DFT results

1. 4H-SiC (space group No. 186), diffusion of Si-site Ga via Si vacancies, singly negative, unpaired electrons: 2: HSE06 hybrid DFT migration energy in the (0 0 1) plane 5.45 eV, max. ETS over solute jumps 4.48 eV
2. V1−xMox (x = 0.25) (space group No. 229), random solid solution: r2SCAN meta-GGA mean separation between nearest-neighbor vanadium atoms 2.61 Å, mean nearest-neighbour V–Mo distance 2.62 Å, mean separation between nearest-neighbor molybdenum atoms 2.65 Å
3. Sr3AlN3(10-1) surface (space group No. 14), top layer 2 Sr, then SrAl: r2SCAN meta-GGA energy separation of unfilled surface states below the conduction-band bottom 1.76 eV, mean tensile surface stress (τ11 + τ22)/2 0.5 N/m
4. Ta2N (space group No. 162), dilute N-site F (F_N): r2SCAN meta-GGA (remark: with a chemical potential of -3.08 eV for the replaced atom) E_sol relative to the pure solute element -0.44 eV
5. ScxY1−xVO4 (x = 0.125) (space group No. 141), random solid solution: r2SCAN meta-GGA mean nearest-neighbour Sc–O distance 2.28 Å, mean nearest-neighbour Y–O distance 2.36 Å
6. ordered zinc-blende SiGe, migration of the Ca interstitial, doubly positive: HSE06 hybrid DFT Em (3D) 1.57 eV
7. columbite-type NiV2O6(110) surface (space group No. 60), top layer O, then O and NiV, from the bulk band edges: r2SCAN+U electron affinity 6.16 eV
8. beta-LaS2, S-site N (N_S), crystallographic site 4c, frac. coords. [0.1, 0.25, 0.66]: r2SCAN with HSE06 band edges full width at half maximum of the emission band at room temperature for hole capture at charge -1 0.40 eV
9. anti-K2NiF4-type Sr4P2O: r2SCAN+rVV10 ΔE_hull 0.0 meV atom⁻¹, cohesive energy Ec 4.34 eV/atom, density 3.90 g/cm^3
10. Cu2GaAl3(101) surface (space group No. 115), top layer 2 Al, then 2 Cu: r2SCAN meta-GGA workfunction 4.42 eV
11. Zn0.875Pt0.125O (space group P63mc), random alloy: r2SCAN meta-GGA (remark: The cell didn't keep the structure that is given, since its atoms moved up to 1.1 Å from their sites, so its values are those of a distorted form) E_form -1.36 eV/atom
12. GaAlTe2 (space group P-6m2), Al vacancy: HSE06 hybrid DFT charge-state transition level (0/-1) referenced to the VBM 0.05 eV, charge-state transition level (0/-1) under the CBM 1.14 eV
13. In2SnO5 (space group No. 63), In-site Mg (Mg_In): DD-RSH-CAM charge-state transition level (0/-1) referenced to the VBM 2.23 eV, charge-state transition level (0/-1) under the CBM 2.01 eV
14. tetragonal Ba2YCu3O6(103) surface, top layer O, then O and O: r2SCAN meta-GGA mean tensile surface stress (τ11 + τ22)/2 0.8 N/m
15. V3As2 (space group P4/m), neutral As vacancy, site 4j at 0.09 0.25 0, As-rich: r2SCAN meta-GGA unrelaxed defect formation energy 3.77 eV, change in total magnetization -1.5 Bohr magnetons
16. monoclinic AgSbS2 (space group No. 15), Sb-site Sn (Sn_Sb), in the growth environment that most promotes this defect: r2SCAN with HSE06 band edges formation energy (charge +1, Fermi level at VBM) 1.26 eV, formation energy (charge 0, Fermi level at VBM) 0.69 eV, formation energy (charge -1, Fermi level at VBM) 1.41 eV
17. PdTeBr2 (space group No. 2): r2SCAN+rVV10 average volume per atom 26.8 Å³ per atom
18. V2Fe3Ge2(01-12) surface (space group No. 160), top layer a half layer of Fe, then 2 Ge, from the bulk band edges: HSE06 hybrid DFT electron affinity 3.94 eV
19. Rb2ZnBr4(001) surface (space group No. 14), top layer Br, then Rb, from the bulk band edges: r2SCAN+rVV10 VBM depth below vacuum 6.38 eV
20. HgPbP14 (space group No. 62), P-site C (C_P), crystallographic site 4c, frac. coords. [0.09, 0.25, 0.39]: r2SCAN with HSE06 band edges (remark: further charges may be stable) charge-state transition level (0/-1) referenced to the VBM 0.67 eV, charge-state transition level (0/-1) under the CBM 1.37 eV
21. chalcopyrite CdGeAs2 (space group I-42d), Sb on Ge's site: HSE06 hybrid DFT charge-state transition level (+1/0) referenced to the VBM 0.52 eV, charge-state transition level (+1/0) under the CBM 0.00 eV
22. BaGeSi3O9 (space group No. 188), Si-site P (P_Si): r2SCAN with HSE06 band edges unpaired electron count at charge +1 0.00, unpaired electron count at charge 0 1, unpaired electron count at charge -1 0.00
23. αII-VO(PO4), neutral P vacancy (Vac_P), under phosphorus-rich conditions: r2SCAN+rVV10 formation enthalpy 12.33 eV
24. MnSc3S6 (space group No. 146), V_S migration, path: the easiest: r2SCAN on a learned potential's paths E_mig 0.80 eV